DFT results

Q: What does LDA give for In₅Bi₃ intermetallic [I4/mcm]?
A: The total magnetic moment per atom is 0.00 μB/atom.

Task: estimate the r2SCAN result for La₂Pd₅Cu₅ intermetallic [Cmmm].
Answer: total magnetic moment per atom 0.00 μB/atom

Task: estimate the HSEsol result for nickel gallium aluminum oxide (NiGa₁₄AlO₂₄) [P1] (remark: the magnetic order is undecided).
Answer: total magnetic moment per atom 0.03 μB/atom

Q: What does r2SCAN give for KIn5S7 [P21/m]?
A: The total magnetic moment per atom is 0.00 μB/atom.

Task: estimate the r2SCAN result for OsSbSe [P2₁/c].
Answer: total magnetic moment per atom 0.00 μB/atom

Experiment gives Mn2NiO4 (spinel, Fd-3m) a saturation moment per atom of 0.25 μB.
Task: estimate the r2SCAN result for inverse spinel Mn₂NiO₄ [Imma].
Answer: total magnetic moment per atom 0.86 μB/atom

Task: estimate the r2SCAN result for Sc₆AsS₄ [Cmcm].
Answer: total magnetic moment per atom 0.00 μB/atom

Task: estimate the HSEsol result for magnesium zinc tin arsenide (MgZnSn₂As₄) [I4̄].
Answer: total magnetic moment per atom 0.00 μB/atom

Task: estimate the r2SCAN result for PrPt₄In intermetallic [F4̄3m] (remark: 4f moments left out).
Answer: total magnetic moment per atom 0.00 μB/atom

Q: What does HSEsol give for CaSb₂Te₄ [R3̄m]?
A: The total magnetic moment per atom is 0.00 μB/atom.

Task: estimate the r2SCAN result for NiZnBi intermetallic [F4̄3m].
Answer: total magnetic moment per atom 0.00 μB/atom

Q: What does r2SCAN+rVV10 give for zirconium titanium oxide (Zr₃TiO) [Pm3̄m]?
A: The total magnetic moment per atom is 0.00 μB/atom.

Task: estimate the r2SCAN+rVV10 result for magnesium bismuth antimonide (Mg₃BiSb) [P3m1].
Answer: total magnetic moment per atom 0.00 μB/atom

Q: What does r2SCAN give for Nb₄₈Si₁₅P [P1]?
A: The total magnetic moment per atom is 0.00 μB/atom.

Q: What does r2SCAN+rVV10 give for yttrium sulfide (Y₂S₃) [R3̄m]?
A: The total magnetic moment per atom is 0.00 μB/atom.

Task: estimate the r2SCAN+rVV10 result for cesium manganese arsenide (CsMnAs) [P4/nmm].
Answer: total magnetic moment per atom 0.00 μB/atom

Q: What does r2SCAN give for Ca24MnRu5O36 [P-3]?
A: The total magnetic moment per atom is 0.02 μB/atom.

Task: estimate the r2SCAN result for strontium titanium vanadium nitride (Sr₃₂TiV₇N₃₂) [P1] (remark: the magnetic order is undecided).
Answer: total magnetic moment per atom 0.01 μB/atom

Task: estimate the r2SCAN result for Ca₂K₂Si₂O₇ [P3̄1m].
Answer: total magnetic moment per atom 0.00 μB/atom

Task: estimate the r2SCAN result for ZnMg₁₅B₁₄₄N₁₆ [R3m].
Answer: total magnetic moment per atom 0.00 μB/atom

Q: What does r2SCAN give for Ti₆Al₇ intermetallic [R3̄m] (remark: the magnetic order is undecided)?
A: The total magnetic moment per atom is 0.00 μB/atom.

Q: What does r2SCAN give for calcium aluminum sulfide (CaAl₂S₄) [Imma]?
A: The total magnetic moment per atom is 0.00 μB/atom.

Task: estimate the r2SCAN result for strontium calcium oxide (Sr₄CaO₅) [R3̄m].
Answer: total magnetic moment per atom 0.00 μB/atom

Task: estimate the r2SCAN result for Heusler Pd2ZrAl [Fm-3m].
Answer: total magnetic moment per atom 0.00 μB/atom